DFT results

Calculations on Ca4VO5 (C2/m) with r²SCAN+U yield a density ρ of 3.75 g cm⁻³ and an energy relative to competing phases of 26 meV per atom.
With r²SCAN+rVV10, we obtain for YRbS2 (P6_3/mmc, hexagonal) a density ρ of 3.68 g cm⁻³ and an E_coh of 5.01 eV per atom.
With r²SCAN+rVV10, we obtain for SnCs2I2Br4 (Imm2, orthorhombic) a density ρ of 4.64 g cm⁻³, an energy relative to competing phases of 12 meV per atom and an E_coh of 2.86 eV per atom.
With r²SCAN+rVV10, we obtain for MnO4Se (C2/m, monoclinic) a density ρ of 5.03 g cm⁻³ and an E_coh of 4.24 eV per atom. In the lab, MnO4Se (α, NiSO4 type, Cmcm) shows a density of 4.175 g/cm³ (X-ray density).
With r2SCAN meta-GGA, we obtain for CuZr5P3 (P6_3/mcm, hexagonal) a density ρ of 6.59 g cm⁻³, an energy relative to competing phases of 140 meV per atom, an E_coh of 5.77 eV per atom and a density of states at the Fermi level of 0.48 per eV per atom.
With r2SCAN meta-GGA, we obtain for Cd2Ni2Zr5Mg3 (F-43m, cubic) a density ρ of 5.93 g cm⁻³, an energy relative to competing phases of 5 meV per atom, an E_coh of 3.97 eV per atom and a density of states at the Fermi level of 0.64 per eV per atom.
Calculations on LaGeBr (P-3m1, trigonal) with vdW-DF-cx yield a density ρ of 5.57 g cm⁻³, an energy relative to competing phases of 60 meV per atom and a density of states at the Fermi level of 0.39 per eV per atom.
Calculations on PtK2P2 (Cmcm, orthorhombic) with DFT (PBE) yield a density ρ of 4.08 g cm⁻³ and an E_coh of 3.40 eV per atom.
With r2SCAN meta-GGA, we obtain for ZrAmLi4N4 (P-3m1, trigonal) a density ρ of 6.44 g cm⁻³, an E_coh of 4.42 eV per atom and a density of states at the Fermi level of 0.09 per eV per atom.
With r2SCAN meta-GGA, we obtain for MnAs2 (Pnnm, orthorhombic) a density ρ of 6.13 g cm⁻³, an energy relative to competing phases of 21 meV per atom, an E_coh of 3.27 eV per atom and a density of states at the Fermi level of 0.31 per eV per atom.
Calculations on NiBa3S5 (I4/mcm, tetragonal) with r2SCAN meta-GGA yield a density ρ of 4.37 g cm⁻³, an energy relative to competing phases of 139 meV per atom, an E_coh of 4.46 eV per atom and a density of states at the Fermi level of 0.63 per eV per atom.
With r²SCAN+U, we obtain for MnBa2PoO6 (Fm-3m, cubic) a density ρ of 7.43 g cm⁻³ and an energy relative to competing phases of 25 meV per atom.
Calculations on PmCl2F (C2/c, monoclinic) with r2SCAN meta-GGA yield a density ρ of 4.39 g cm⁻³ and an energy relative to competing phases of 15 meV per atom.
With r²SCAN+rVV10, we obtain for CuKF4 (Cmc2_1, orthorhombic) a density ρ of 3.66 g cm⁻³, an energy relative to competing phases of -2 meV per atom and an E_coh of 3.65 eV per atom.
With r2SCAN meta-GGA, we obtain for Ni2MgLiH6 (Fm-3m, cubic) a density ρ of 3.69 g cm⁻³, an energy relative to competing phases of -12 meV per atom, an E_coh of 2.93 eV per atom and a density of states at the Fermi level of 0.14 per eV per atom.
Calculations on Zn3PCl3 (Pm, monoclinic) with r²SCAN+rVV10 yield a density ρ of 3.37 g cm⁻³, an energy relative to competing phases of 3 meV per atom and an E_coh of 2.79 eV per atom.
Calculations on IrInSr2O6 double perovskite with r2SCAN meta-GGA yield a density ρ of 7.31 g cm⁻³, an energy relative to competing phases of 5 meV per atom and an E_coh of 5.08 eV per atom.
Calculations on OsGaPb2O6 (C2/m, monoclinic) with r2SCAN meta-GGA yield a density ρ of 10.46 g cm⁻³ and an E_coh of 4.73 eV per atom.
With r2SCAN meta-GGA, we obtain for V2CrO7 (C2/m, monoclinic) a density ρ of 3.30 g cm⁻³, an energy relative to competing phases of 27 meV per atom, an E_coh of 5.63 eV per atom and a density of states at the Fermi level of 0.06 per eV per atom.
Calculations on Na4AuTeO6 (C2/m) with r2SCAN meta-GGA yield a density ρ of 5.62 g cm⁻³, an energy relative to competing phases of 30 meV per atom and an E_coh of 3.67 eV per atom.
With r2SCAN meta-GGA, we obtain for MnZnO2 (R-3m, rhombohedral) a density ρ of 6.16 g cm⁻³, an energy relative to competing phases of 78 meV per atom and an E_coh of 4.29 eV per atom.
Calculations on Hf6NiPd2 (I4/mcm) with DFT (PBE) yield a density ρ of 12.87 g cm⁻³, an energy relative to competing phases of 49 meV per atom, an E_coh of 6.03 eV per atom and a density of states at the Fermi level of 0.98 per eV per atom.
Calculations on Be3Co7B8 (P6/mmm, hexagonal) with r2SCAN meta-GGA yield a density ρ of 6.40 g cm⁻³, an energy relative to competing phases of 49 meV per atom, an E_coh of 5.44 eV per atom and a density of states at the Fermi level of 0.27 per eV per atom.
With r2SCAN meta-GGA, we obtain for Y2LuH4 (Immm, orthorhombic) a density ρ of 5.77 g cm⁻³, an energy relative to competing phases of 55 meV per atom, an E_coh of 3.76 eV per atom and a density of states at the Fermi level of 0.28 per eV per atom.
Calculations on PdAsS (P2_13, cubic) with r2SCAN meta-GGA yield a density ρ of 6.59 g cm⁻³, an energy relative to competing phases of -50 meV per atom, an E_coh of 3.72 eV per atom and a density of states at the Fermi level of 0.48 per eV per atom.
With r2SCAN meta-GGA, we obtain for AgTe3 (P2_1/c, monoclinic) a density ρ of 5.89 g cm⁻³, an energy relative to competing phases of 81 meV per atom and an E_coh of 2.37 eV per atom.
Calculations on Sn6Na5 (P1, triclinic) with r2SCAN meta-GGA yield a density ρ of 4.03 g cm⁻³, an energy relative to competing phases of 81 meV per atom, an E_coh of 2.43 eV per atom and a density of states at the Fermi level of 0.40 per eV per atom.
Calculations on Fe3Mg3O8 (C2/m, monoclinic) with r²SCAN+U yield a density ρ of 4.20 g cm⁻³ and an energy relative to competing phases of 46 meV per atom.
Calculations on Na3BP2 (C2/c, monoclinic) with r²SCAN+rVV10 yield a density ρ of 1.76 g cm⁻³, an energy relative to competing phases of 48 meV per atom and an E_coh of 3.23 eV per atom. As measured, Na3BP2 (monoclinic, P21/c) has a density of 1.696 g/cm³ (single crystal, X-ray density).
With r2SCAN meta-GGA, we obtain for MnRbSb2 (P4/nmm, tetragonal) a density ρ of 4.82 g cm⁻³, an E_coh of 2.63 eV per atom and a density of states at the Fermi level of 0.358 per eV per atom.
Calculations on Tc2LaNaO6 (Pmc2_1, orthorhombic) with r²SCAN+rVV10 yield a density ρ of 6.32 g cm⁻³, an energy relative to competing phases of -36 meV per atom and an E_coh of 5.92 eV per atom.
With r2SCAN meta-GGA, we obtain for Ag4Y4O9 (Cm, monoclinic) a density ρ of 5.88 g cm⁻³, an energy relative to competing phases of 51 meV per atom and an E_coh of 5.45 eV per atom.